DFT results

Task: estimate the ωB97M-V//PBE0-D3(BJ) result for the gas-phase reaction Li(mmp) → Li + mmp (mmp: 1-methoxy-2-methyl-2-propoxo) (remark: not checked against measurements).
Answer: bond dissociation enthalpy at 298 K 419.2 kJ/mol, Gibbs energy of reaction at 298 K and 1 bar 381 kJ/mol, Gibbs energy of reaction at 500 K and 1 bar 354 kJ/mol and Gibbs energy of reaction at 700 K and 1 bar 328 kJ/mol

Q: What does r²SCAN+rVV10 give for a vacuum-separated ZrO$_2$ (101) slab containing 8 cation planes and constructed from the tetragonal structure (space group P42/nmc) (indices referred to a 3.6 × 3.6 × 5.2 Å cell, in-plane lattice parameters optimized, as-cut areas used, clean surfaces) (remark: not checked against measurements)?
A: The surface energy (mean of both faces) is 1.37 J/m2, the energy relative to the bulk monoclinic (P21/c) phase is 303.8 meV per cation, the energy of the crystal that it was cut from relative to the bulk monoclinic (P21/c) phase is 60.9 meV per cation and the magnitude of the difference between its faces' vacuum levels is 0.01 eV.

Task: estimate the r²SCAN+rVV10 result for Ni grown pseudomorphically on Pt(110) (remark: this method missed its lab check on wetting; the slab's magnetism may be an artefact; two layers have merged into one denser, buckled layer).
Answer: energy per atom to add monolayer 3 from the unstrained bulk metal -0.05 eV

Q: What does PBE0-D3(BJ)//ωB97X-D3(BJ) give for the gas-phase dissociative electron attachment e⁻ + ZnMe(SiMe3) → ZnMe⁻ + SiMe3 (remark: not checked against measurements)?
A: The thermochemical threshold energy at 0 K is 2.03 eV.